crystal; symmetry; case; functional; result
NaLiZnTe2; I-4m2, #119; -; DFT (LDA); lowest zone-centre optic mode frequency (negative when imaginary) 55.83 cm⁻¹
AgZn5; P4/mmm, #123; -; HSE12s; lowest zone-centre optic mode frequency (negative when imaginary) 55.54 cm⁻¹
TiIrCo4; F-43m; -; PET-OMat-S (machine-learned potential); lowest zone-centre optic mode frequency (negative when imaginary) 106.2 cm⁻¹
Mn2Al; I4/mmm, #139; -; MACE-MPA-0 (machine-learned potential); lowest zone-centre optic mode frequency (negative when imaginary) 156.4 cm⁻¹
CO2 (carbon dioxide); P4_2/mnm, #136; at 0.5 gigapascals; rVV10; lowest zone-centre optic mode frequency (negative when imaginary) 109.7 cm⁻¹
CS2 (carbon bisulfide); Pnma, #62; at 2 gigapascals; r2SCAN+D3(BJ); lowest zone-centre optic mode frequency (negative when imaginary) 34.03 cm⁻¹
CsNa2BiSe4; I-42m, #121; -; DFT-r2SCAN; lowest zone-centre optic mode frequency (negative when imaginary) 33.65 cm⁻¹
MoCu3Te4; P-43m, #215; -; DFT (LDA); lowest zone-centre optic mode frequency (negative when imaginary) 55.99 cm⁻¹
Mn3Fe2Co2; Fmmm, #69; -; DFT-PBEsol; lowest zone-centre optic mode frequency (negative when imaginary) -108.1 cm⁻¹
CuNiPt2; P-1; -; EAM (force field); lowest zone-centre optic mode frequency (negative when imaginary) 63.83 cm⁻¹
C8H10; Pbca, #61; biaxial ε∥ = -3%, (100) plane; HSE06+D3; lowest zone-centre optic mode frequency (negative when imaginary) 29.40 cm⁻¹
CoSnAl2; Cmcm; -; MACE-MPA-0 (machine-learned potential); lowest zone-centre optic mode frequency (negative when imaginary) 80.19 cm⁻¹
Mg5Ag6Pb; Immm, #71; -; PET-MAD-S 1.6 (machine-learned potential); lowest zone-centre optic mode frequency (negative when imaginary) 19.90 cm⁻¹
PtTaF6; Fm-3m; -; MACE-MPA-0 (machine-learned potential); lowest zone-centre optic mode frequency (negative when imaginary) -60.95 cm⁻¹
AgInSn; F-43m, #216; -; DFT (LDA); lowest zone-centre optic mode frequency (negative when imaginary) 108.5 cm⁻¹
SnGe2O4; Pmc21; -; MACE-MPA-0 (machine-learned potential); lowest zone-centre optic mode frequency (negative when imaginary) 50.33 cm⁻¹
WMo2S5Te; P3m1, #156; -; r2SCAN+D3(BJ); lowest zone-centre optic mode frequency (negative when imaginary) 22.82 cm⁻¹
CSe2 (carbon diselenide); Cmce, #64; -; r2SCAN+D3(BJ); lowest zone-centre optic mode frequency (negative when imaginary) 31.42 cm⁻¹
Pb4SnSe2Te3; R3m, #160; -; GFN1-xTB (tight binding); lowest zone-centre optic mode frequency (negative when imaginary) 12.21 cm⁻¹
Y2Ni2CGe2; C2/m, #12; -; MACE-MPA-0 (machine-learned potential); lowest zone-centre optic mode frequency (negative when imaginary) 80.95 cm⁻¹
Hg6SSe2Te3; Pmm2, #25; -; DFT-PBEsol; lowest zone-centre optic mode frequency (negative when imaginary) 16.17 cm⁻¹
UCdO4; R-3m; +4.5% biaxial strain in the (0001) plane; DFT-PBEsol; "lowest zone-centre optic mode frequency (negative when imaginary) 83.35 cm⁻¹; mean electronic dielectric constant ε∞ 7.052; isotropically averaged refractive index n(λ → ∞) 2.656; linear birefringence (e-ray index minus o-ray index) -0.295"
Zn3HgSe4; Pmm2, #25; -; SevenNet-l3i5 (machine-learned potential); lowest zone-centre optic mode frequency (negative when imaginary) 32.65 cm⁻¹
SbCl5 (antimony(V) chloride); P2_1/c, #14; at 3 gigapascals; r2SCAN+D3(BJ); lowest zone-centre optic mode frequency (negative when imaginary) 37.02 cm⁻¹
Pb3H4Br2; P-3m1, #164; -; DFT-PBEsol; lowest zone-centre optic mode frequency (negative when imaginary) -327.9 cm⁻¹
Cu4ZnSn; P-1, #2; -; PET-OMat-S (machine-learned potential); lowest zone-centre optic mode frequency (negative when imaginary) 83.15 cm⁻¹
Cu7Ge; Fm-3m, #225; -; PET-OMat-S (machine-learned potential); lowest zone-centre optic mode frequency (negative when imaginary) 94.02 cm⁻¹
Bi2Sb2STe5; P2/m; -; PET-MAD-S 1.6+D3(BJ) (machine-learned potential); lowest zone-centre optic mode frequency (negative when imaginary) -26.76 cm⁻¹
LiNbIrAl; F-43m, #216; -; DFT-PBEsol; lowest zone-centre optic mode frequency (negative when imaginary) 197.4 cm⁻¹
Co5B2; C2/c; -; SevenNet-l3i5 (machine-learned potential); lowest zone-centre optic mode frequency (negative when imaginary) 103.5 cm⁻¹
Ir3CuAl4; Pmmm, #47; -; PET-OMat-S (machine-learned potential); lowest zone-centre optic mode frequency (negative when imaginary) 23.30 cm⁻¹
BaSr2CaMg4Co4Cd8; I4/mmm, #139; -; MACE-MPA-0 (machine-learned potential); lowest zone-centre optic mode frequency (negative when imaginary) -35.63 cm⁻¹